DFT results

baddeleyite-type HfO₂, Hf monovacancy, total spin moment of 1 μB in the -1 charge state and 0 μB in the -2 charge state, with a metastable structure in the -2 charge state / DFT-HSE06 (remark: one charge is never the lowest (negative U); one vibration describes it poorly; the host also self-traps holes; such values missed their lab check) / emission linewidth at 0 K for hole capture by the -2 charge state 0.50 eV